LDA run on NbN on nitride planes Al·Al·Al·Al·Ga·Al·Ga·Al·Ga·Al on GaN at +0% strain, In in channel plane 2 (remark: planes in order from the GaN) finished: sheet density = 12.9 10¹²/cm², least buckling of a nitride plane = 0.54 Å, depth of the electron gas = 3.52 Å, subband splitting = 0.816 eV
PBEsol run on TiN on nitride planes Al·Al·Al·Al·Al·Al·Al·Al·Ga on GaN at −2.4% strain, In in channel plane 3 (remark: planes in order from the GaN) finished: sheet density = 19.1 10¹²/cm², least buckling of a nitride plane = 0.60 Å, depth of the electron gas = 5.76 Å, subband splitting = 1.18 eV
PBE run on TiC/(AlN)_11/GaN structure at ε = +0% with In in atomic plane 3 of the channel (remark: planes in order from the GaN) finished: sheet density = 12.1 10¹²/cm², mean barrier height = 2.22 eV, least buckling of a nitride plane = 0.58 Å, depth of the electron gas = 5.93 Å, subband splitting = 0.922 eV
PBE run on NbC/AlN (12 ML)/GaN at a strain of −2% with In in channel plane 5 (remark: planes in order from the GaN) finished: sheet density = 21.0 10¹²/cm², mean barrier height = 2.06 eV, least buckling of a nitride plane = 0.61 Å, depth of the electron gas = 10.3 Å, subband splitting = 0.968 eV
PBE run on Ti on nitride planes Al·Al·Al·Ga·Al·Al·Ga·Al on GaN at −2.4% strain, In in channel plane 3 (remark: planes in order from the GaN) finished: sheet density = 13.6 10¹²/cm², mean barrier height = 1.47 eV, depth of the electron gas = 5.99 Å, subband splitting = 1.15 eV
LDA run on Zr on nitride planes Al·Al·Al·Al·Al·Al·Al·Al·Al·Al·Ga·Ga·Ga on GaN at +0.5% strain, In in channel plane 4 (remark: planes in order from the GaN) finished: sheet density = 39.7 10¹²/cm², mean barrier height = 1.43 eV, least buckling of a nitride plane = 0.53 Å, depth of the electron gas = 7.18 Å, subband splitting = 0.966 eV
PBE run on Hf on nitride planes Al·Al·Al·Al·Al·Al·Al·Al·Al·Al·Al·Al on GaN at −1% strain (remark: planes in order from the GaN) finished: sheet density = 28.4 10¹²/cm², mean barrier height = 1.38 eV, least buckling of a nitride plane = 0.59 Å, depth of the electron gas = 11.2 Å, subband splitting = 0.333 eV
LDA run on HfN on nitride planes Al·Al·Ga·Al·Al·Ga on GaN at +0% strain, In in channel plane 2 (remark: planes in order from the GaN) finished: sheet density = 21.7 10¹²/cm², mean barrier height = 1.15 eV, least buckling of a nitride plane = 0.55 Å, depth of the electron gas = 3.35 Å, subband splitting = 0.856 eV
LDA run on eight-monolayer aluminum nitride barrier between TaC and +0%-strained GaN with indium in channel plane 2 (remark: planes in order from the GaN) finished: sheet density = 6.58 10¹²/cm², mean barrier height = 2.18 eV, least buckling of a nitride plane = 0.55 Å, depth of the electron gas = 3.56 Å, subband splitting = 0.802 eV
LDA run on Sc on nitride planes Al·Al·Al·Al·Al·Al·Al·Al·Al·Al·Al·Al·Al on GaN at +0% strain, In in channel plane 4 (remark: planes in order from the GaN) finished: sheet density = 53.3 10¹²/cm², mean barrier height = 1.13 eV, least buckling of a nitride plane = 0.53 Å, depth of the electron gas = 7.07 Å, subband splitting = 0.955 eV
PBE run on MoN on nitride planes Al·Al·Al·Al·Al·Ga on GaN at −1.2% strain, In in channel plane 2 (remark: planes in order from the GaN) finished: sheet density = 19.5 10¹²/cm², mean barrier height = 1.64 eV, least buckling of a nitride plane = 0.59 Å, depth of the electron gas = 3.79 Å, subband splitting = 0.931 eV